First-principles data

Q: What does transition-state theory on HSE06-D3(BJ)//r2SCAN+rVV10 give for the reaction O-Hf(NEt2)3* → O-Hf(NEt2)(NEtCHMe)* + HNEt2 (hydrogen transfer between ligands; following O-H* + Hf(NEt2)4 → O-Hf(NEt2)3* + HNEt2; the grafted Hf is bonded to one O and one OH of the surface) on SiO2(101) surface (α-cristobalite) bearing 4.9 OH/nm² as single silanols (1.63 nm² slab cell) (remark: not checked against measurements; the products lie above the transition state)?
A: The log10 of the rate constant in s⁻¹ at 100 °C is -5.9, the log10 of the rate constant in s⁻¹ at 200 °C is -1.9, the log10 of the rate constant in s⁻¹ at 300 °C is 0.7 and the log10 of the rate constant in s⁻¹ at 400 °C is 2.6.

Q: What does non-spin-polarized r2SCAN+rVV10//rev-vdW-DF2 in VASP give for the reaction Ti(NH2)Br* → TiBr* + NH2* on TiN(100) (remark: the same calculation in rev-vdW-DF2 missed its lab check; these minima needn't be the lowest)?
A: The ΔE‡_fwd relative to the local minimum adjoining the TS on the reactant side is 2.034 eV and the activation energy for the back reaction from the local minimum just after the saddle point is 0.008 eV.

Q: What does harmonic transition-state theory on r2SCAN+rVV10//rev-vdW-DF2 give for Ta(CH3O)3(NH2)* dissociation to Ta(CH3O)3(NH)* + H* over ε-TaN(10-11) with N termination (remark: the same calculation in rev-vdW-DF2 missed its lab check on barriers; a stray imaginary mode, so a lower structure may lie near)?
A: The log10 of the forward rate constant in s⁻¹ at 200 °C is 3.4, the log10 of the forward rate constant in s⁻¹ at 300 °C is 5.2, the log10 of the forward rate constant in s⁻¹ at 400 °C is 6.5 and the lg(k_rev/s⁻¹) at 300 °C, site-normalised, unit coverages is -3.5.

Task: estimate the DFT-r2SCAN result for an O atom (bonded to 1 Ga and 2 Zn at 1.79 to 1.97 Å) in a-InGaZnO4 model prepared by cooling at 3 K/ps (non-defective cell, melt-quench realization 8) (remark: such values missed their lab check; a learned potential made the glass).
Answer: oxygen-17 quadrupolar coupling C_Q 4.89 MHz and quadrupolar asymmetry parameter ηQ 0.30

Task: estimate the rev-vdW-DF2 result for SiBrCH3 adspecies on the Si termination of tetragonal WSi2(112).
Answer: net Bader charge of the adsorbate 0.08 e, Δφ on adsorption at 1.24 nm² per adsorbate 0.01 eV and highest adsorbate normal-mode frequency (harmonic approximation) 3026 1/cm

Task: estimate the ωB97X-D3(BJ) result for the reaction of AlCl3 with H2O2 to form Al(OOH)Cl2 and HCl in the gas phase.
Answer: S(products) − S(reactants) at 298 K and 1 bar -11.1 J/(mol K) and ΔZPE_rxn -8.8 kJ/mol

Q: What does DFT-PBEsol give for Na at an interstitial site in zincblende InP (F-43m, cubic) (most stable configuration on the diffusion path) (remark: the same calculation in r2SCAN missed its lab check)?
A: The one third of the trace of the isotropic elastic dipole tensor, Tr(P)/3, in the +1 charge state with the Fermi energy at the valence-band edge (positive if the defect expands the lattice) is 7.1 eV.

Q: What does DD-PBE0 on HSE06 geometries give for a S atom occupying a N lattice site in beta-Si3N4 (charge -2, spin 1/2, on the N site with 3 Si at a mean 1.74 Å, about C1 symmetry, nucleus: Si with 4 N at 1.71 to 1.75 Å, 3.04 Å from the atom with the most spin) (remark: this charge is never the stable one)?
A: The ∫(ρ↑ − ρ↓) dV over the atom's Voronoi cell is 0.018 electrons.

Task: estimate the ωB97M-V/SMD//B3LYP-D4 result for aqueous-phase acidic hydrolysis of the silicon–nitrogen bond by H3O⁺ in silicon nitride modeled as the Si(NH2)3-NH2 cluster (associative pathway, 3 additional explicit waters, etchant concentration 1 mol/L) (remark: this method missed its lab check).
Answer: G(product complex) − G(separated reactants) at 25 °C -132.9 kJ/mol

Q: What does HSE06-D3(BJ)//r2SCAN+rVV10 give for the etch step HBr(g) → Br (on 1 Zr) + H (on 1 O) (HBr splitting its H-Br bond, starting over Zr and O) on fluorinated monoclinic ZrO2(-111), with 18.0 F per nm² (1.33 nm² cell) (remark: not checked against measurements; a surface atom is also pulled from its site; the surface is metastable, as it has a lower form)?
A: The E(product) − E(separated reactants) is 0.80 eV.

Task: estimate the HSE06 on r2SCAN+rVV10 geometries result for a free-standing (010) film of 6 cation layers cut from monoclinic (P21/c) HfO2 (bare) (remark: not checked against measurements; the k-mesh can miss a band edge).
Answer: ionization energy averaged over both surfaces 9.12 eV, Eea averaged over the two sides 3.58 eV and calculated bandgap energy (counting any surface states) 5.54 eV

Task: estimate the r2SCAN+rVV10 result for the etch step *WO2 + *Cl → WO2Cl(g) (the W is an adatom, and takes Cl from the terrace) on W(110) with 5.3 Cl per nm² on its terrace (1.13 nm² cell) (remark: not checked against measurements; the open-shell product is less sure).
Answer: overall activation energy with desorption included, taken as the largest climb from any state to a later one 5.37 eV

Task: estimate the DFT-r2SCAN result for Zn-Ta co-doped wurtzite AlN with 8.33% Zn and 4.17% Ta on the cation sites (σ = 0, single SQS configuration, Al42Zn4Ta2N48) (remark: the same calculation in r2SCAN+rVV10 missed its lab check).
Answer: squared thickness-mode coupling factor k_t² 7.0 %

Q: What does DFT-PBEsol give for B3-type AlN with cation-site occupancies of 4.17% Mg and 2.08% V (σ = 0, single SQS configuration, Al45Mg2VN48) (remark: the same calculation in HSE06 missed its lab check)?
A: The calculated bandgap energy (counting any defect levels) is 0.92 eV.

Q: What does DFT-r2SCAN give for the N-C pair (N_i–C_i) in diamond cubic Si (Fd-3m, cubic) (charge -1, Cs symmetry, local vibrational mode: the 3rd highest of 6)?
A: The harmonic isotopic shift Δν relative to ¹²C on ¹³C labeling of the defect's C atom is -21.7 1/cm and the change in harmonic wavenumber when one silicon-28 atom 1.77 Å from the defect's nitrogen is replaced by silicon-30 is -5.0 1/cm.

Q: What does transition-state theory on rev-vdW-DF2//r2SCAN+rVV10 give for the reaction CH3* + H* → CH4(g) (recombinative desorption) at neighbouring atoms of two dimers in one row (Ge-CH3 and Ge-H) on otherwise H-covered Si(001)-2×1 (2.36 nm² cell) (remark: r2SCAN+rVV10 missed its lab check on barriers; a state with two lone dangling bonds may have a lower, spin-polarized form)?
A: The base-10 logarithm of the rate constant (s⁻¹) at 400 °C, with the start of the path as the reference state is -3.3, the base-10 logarithm of the rate constant (s⁻¹) at 600 °C, with the start of the path as the reference state is 0.5, the base-10 logarithm of the rate constant (s⁻¹) at 800 °C, with the start of the path as the reference state is 2.9 and the base-10 logarithm of the rate constant (s⁻¹) at 1000 °C, with the start of the path as the reference state is 4.5.